ZnGa2GeO6 [P4/mmm]
functional: PBEsol
density of states within about 0.2 eV of the Fermi level: 0.383 states/eV per atom

FePt2Ni [P4/mmm, #123]
functional: PBEsol
density of states within about 0.2 eV of the Fermi level: 0.924 states/eV per atom
mean Fermi velocity: 3.092 10⁵ m/s
spin polarisation near the Fermi level: -55.09 %
largest spin moment on one atom: 3.110 μB

MgLaNi2Ga2 [P-3m1, #164], +2.4% biaxial strain parallel to (0001)
functional: r²SCAN
density of states within about 0.2 eV of the Fermi level: 0.580 states/eV per atom
mean in-plane stress, positive in tension: 4.602 GPa

CaMgNiGa2 [P4/mmm, #123], under 3 GPa pressure
functional: OFR2
density of states within about 0.2 eV of the Fermi level: 0.464 states/eV per atom

NbGeO4 [Cmmm, #65]
functional: PBEsol
density of states within about 0.2 eV of the Fermi level: 0.261 states/eV per atom

ZrIr2Pt [P4/mmm, #123]
functional: OFR2
density of states within about 0.2 eV of the Fermi level: 0.472 states/eV per atom
mean Fermi velocity: 5.814 10⁵ m/s

CoRu2Ni [P4/mmm, #123]
functional: PBEsol
density of states within about 0.2 eV of the Fermi level: 1.330 states/eV per atom
mean Fermi velocity: 3.297 10⁵ m/s
spin polarisation near the Fermi level: -10.97 %
largest spin moment on one atom: 0.816 μB
orbital moment of the most magnetic element: 0.029 μB

ZrSeTe [P21/m], at 2 GPa
functional: r2SCAN+D3(BJ)
density of states within about 0.2 eV of the Fermi level: 0.141 states/eV per atom

LaCuAg3Si2 [Amm2]
functional: PBEsol
density of states within about 0.2 eV of the Fermi level: 0.327 states/eV per atom

Mo3S5Te [P3m1, #156]
functional: rev-vdW-DF2
density of states within about 0.2 eV of the Fermi level: 0.385 states/eV per atom

HfWS2Te2 [P3m1, #156]
functional: rVV10
density of states within about 0.2 eV of the Fermi level: 0.280 states/eV per atom

MnPSiO [Pmc2_1, #26]
functional: vdW-DF2
density of states within about 0.2 eV of the Fermi level: 0.339 states/eV per atom
spin polarisation near the Fermi level: -33.67 %
largest spin moment on one atom: 3.155 μB